First-principles data

With r²SCAN, we obtain for B2 LaIn a volume of 31.0 Å³/atom.